## VSi2O6 (#61)
r2SCAN+U results
mean atoms-in-molecules (AIM) charge on V: 2.29 e
mean atoms-in-molecules (AIM) charge on Si: 3.35 e
mean atoms-in-molecules (AIM) charge on O: -1.50 e

## Sc3GaN (#63)
DFT (r2SCAN) results
mean atoms-in-molecules (AIM) charge on Sc: 1.39 e
mean atoms-in-molecules (AIM) charge on Ga: -2.12 e
mean atoms-in-molecules (AIM) charge on N: -2.04 e

## NaCd2AlSe4 (I-42m)
r2SCAN+rVV10 results
mean atoms-in-molecules (AIM) charge on Na: 0.84 e
mean atoms-in-molecules (AIM) charge on Cd: 0.82 e
mean atoms-in-molecules (AIM) charge on Al: 2.25 e
mean atoms-in-molecules (AIM) charge on Se: -1.18 e

## C17H21NO (#2)
r2SCAN+rVV10 results
mean atoms-in-molecules (AIM) charge on C: 0.11 e
mean atoms-in-molecules (AIM) charge on H: 0.03 e
mean atoms-in-molecules (AIM) charge on O: -1.24 e
mean atoms-in-molecules (AIM) charge on N: -1.29 e

## BaMo3(BO3)4 (#5)
r2SCAN+U results
mean atoms-in-molecules (AIM) charge on Ba: 1.64 e
mean atoms-in-molecules (AIM) charge on Mo: 2.19 e
mean atoms-in-molecules (AIM) charge on B: 2.42 e
mean atoms-in-molecules (AIM) charge on O: -1.49 e

## CaYCuTe3 (#63)
r2SCAN+rVV10 results
mean atoms-in-molecules (AIM) charge on Ca: 1.49 e
mean atoms-in-molecules (AIM) charge on Y: 1.84 e
mean atoms-in-molecules (AIM) charge on Cu: 0.12 e
mean atoms-in-molecules (AIM) charge on Te: -1.15 e

## C8H8O3 (P-1)
r2SCAN+rVV10 results
mean atoms-in-molecules (AIM) charge on C: 0.26 e
mean atoms-in-molecules (AIM) charge on H: 0.20 e
mean atoms-in-molecules (AIM) charge on O: -1.23 e

## Ba8Bi5Se (#82)
r2SCAN+rVV10 results
mean atoms-in-molecules (AIM) charge on Ba: 1.25 e
mean atoms-in-molecules (AIM) charge on Bi: -1.71 e
mean atoms-in-molecules (AIM) charge on Se: -1.49 e

## CaCuP (#187)
DFT (r2SCAN) results
mean atoms-in-molecules (AIM) charge on Ca: 1.43 e
mean atoms-in-molecules (AIM) charge on Cu: -0.15 e
mean atoms-in-molecules (AIM) charge on P: -1.28 e

## MgMnV(PO4)2F2 (#1)
r2SCAN+U results
mean atoms-in-molecules (AIM) charge on Mg: 1.78 e
mean atoms-in-molecules (AIM) charge on Mn: 1.64 e
mean atoms-in-molecules (AIM) charge on V: 2.35 e
mean atoms-in-molecules (AIM) charge on P: 3.89 e
mean atoms-in-molecules (AIM) charge on O: -1.50 e
mean atoms-in-molecules (AIM) charge on F: -0.76 e

## SrSeO4 (#64)
DFT (r2SCAN) results
mean atoms-in-molecules (AIM) charge on Sr: 1.71 e
mean atoms-in-molecules (AIM) charge on Se: 2.99 e
mean atoms-in-molecules (AIM) charge on O: -1.18 e

## La3RuIn (#11)
DFT (r2SCAN) results
mean atoms-in-molecules (AIM) charge on La: 0.99 e
mean atoms-in-molecules (AIM) charge on Ru: -1.51 e
mean atoms-in-molecules (AIM) charge on In: -1.47 e

## Hf3MoFe8 (#160)
DFT (r2SCAN) results
mean atoms-in-molecules (AIM) charge on Hf: 1.38 e
mean atoms-in-molecules (AIM) charge on Mo: -0.05 e
mean atoms-in-molecules (AIM) charge on Fe: -0.51 e

## RbCuZrTe2S (#63)
r2SCAN+rVV10 results
mean atoms-in-molecules (AIM) charge on Rb: 0.79 e
mean atoms-in-molecules (AIM) charge on Cu: 0.32 e
mean atoms-in-molecules (AIM) charge on Zr: 1.91 e
mean atoms-in-molecules (AIM) charge on Te: -0.93 e
mean atoms-in-molecules (AIM) charge on S: -1.16 e

## Ba2Ag3Sn5 (P-4m2)
DFT (r2SCAN) results
mean atoms-in-molecules (AIM) charge on Ba: 1.30 e
mean atoms-in-molecules (AIM) charge on Ag: -0.38 e
mean atoms-in-molecules (AIM) charge on Sn: -0.29 e

## Sr2MgZn3In4 (#115)
DFT (r2SCAN) results
mean atoms-in-molecules (AIM) charge on Sr: 1.37 e
mean atoms-in-molecules (AIM) charge on Mg: 1.41 e
mean atoms-in-molecules (AIM) charge on Zn: -0.44 e
mean atoms-in-molecules (AIM) charge on In: -0.71 e

## HfVAl2 (P4/mmm)
DFT (r2SCAN) results
mean atoms-in-molecules (AIM) charge on Hf: 0.71 e
mean atoms-in-molecules (AIM) charge on V: 0.19 e
mean atoms-in-molecules (AIM) charge on Al: -0.45 e

## LaMn6Ge6 (#71)
DFT (r2SCAN) results
mean atoms-in-molecules (AIM) charge on La: 1.37 e
mean atoms-in-molecules (AIM) charge on Mn: 0.45 e
mean atoms-in-molecules (AIM) charge on Ge: -0.68 e

## WMoSe4 (#164)
r2SCAN+rVV10 results
mean atoms-in-molecules (AIM) charge on W: 1.17 e
mean atoms-in-molecules (AIM) charge on Mo: 1.06 e
mean atoms-in-molecules (AIM) charge on Se: -0.56 e

## CsRb2UO4 (C2/m)
r2SCAN+U results
mean atoms-in-molecules (AIM) charge on Cs: 0.81 e
mean atoms-in-molecules (AIM) charge on Rb: 0.82 e
mean atoms-in-molecules (AIM) charge on U: 2.72 e
mean atoms-in-molecules (AIM) charge on O: -1.29 e

## Cs2KLuAs2 (#72)
r2SCAN+rVV10 results
mean atoms-in-molecules (AIM) charge on Cs: 0.70 e
mean atoms-in-molecules (AIM) charge on K: 0.72 e
mean atoms-in-molecules (AIM) charge on Lu: 1.65 e
mean atoms-in-molecules (AIM) charge on As: -1.89 e

## Cu4CrS4 (#121)
DFT (r2SCAN) results
mean atoms-in-molecules (AIM) charge on Cu: 0.56 e
mean atoms-in-molecules (AIM) charge on Cr: 1.21 e
mean atoms-in-molecules (AIM) charge on S: -0.87 e

## Sr3Au3Ga (C2/m)
DFT (r2SCAN) results
mean atoms-in-molecules (AIM) charge on Sr: 1.36 e
mean atoms-in-molecules (AIM) charge on Au: -1.35 e
mean atoms-in-molecules (AIM) charge on Ga: -0.02 e

## Rb2Ca2AsP (#99)
r2SCAN+rVV10 results
mean atoms-in-molecules (AIM) charge on Rb: 0.72 e
mean atoms-in-molecules (AIM) charge on Ca: 1.37 e
mean atoms-in-molecules (AIM) charge on As: -2.08 e
mean atoms-in-molecules (AIM) charge on P: -2.11 e

## SrAu3Al3 (#11)
DFT (r2SCAN) results
mean atoms-in-molecules (AIM) charge on Sr: 1.45 e
mean atoms-in-molecules (AIM) charge on Au: -2.09 e
mean atoms-in-molecules (AIM) charge on Al: 1.60 e

## Th3PuN6 (#2)
DFT (r2SCAN) results
mean atoms-in-molecules (AIM) charge on Th: 2.46 e
mean atoms-in-molecules (AIM) charge on Pu: 2.22 e
mean atoms-in-molecules (AIM) charge on N: -1.60 e

## U3Bi4 (#220)
r2SCAN+rVV10 results
mean atoms-in-molecules (AIM) charge on U: 1.40 e
mean atoms-in-molecules (AIM) charge on Bi: -1.05 e

## La2Rh4ZnGe3 (#115)
DFT (r2SCAN) results
mean atoms-in-molecules (AIM) charge on La: 1.60 e
mean atoms-in-molecules (AIM) charge on Rh: -0.83 e
mean atoms-in-molecules (AIM) charge on Zn: 0.22 e
mean atoms-in-molecules (AIM) charge on Ge: -0.04 e

## Y6Co2Sb (#71)
DFT (r2SCAN) results
mean atoms-in-molecules (AIM) charge on Y: 1.09 e
mean atoms-in-molecules (AIM) charge on Co: -2.19 e
mean atoms-in-molecules (AIM) charge on Sb: -2.19 e

## Ba8InGa2 (#44)
DFT (r2SCAN) results
mean atoms-in-molecules (AIM) charge on Ba: 0.83 e
mean atoms-in-molecules (AIM) charge on In: -2.24 e
mean atoms-in-molecules (AIM) charge on Ga: -2.18 e

## AgAuCr2Se4 (#187)
DFT (r2SCAN) results
mean atoms-in-molecules (AIM) charge on Ag: 0.28 e
mean atoms-in-molecules (AIM) charge on Au: 0.07 e
mean atoms-in-molecules (AIM) charge on Cr: 1.27 e
mean atoms-in-molecules (AIM) charge on Se: -0.72 e

## Co5PtS8 (#216)
DFT (r2SCAN) results
mean atoms-in-molecules (AIM) charge on Co: 0.78 e
mean atoms-in-molecules (AIM) charge on Pt: 0.19 e
mean atoms-in-molecules (AIM) charge on S: -0.51 e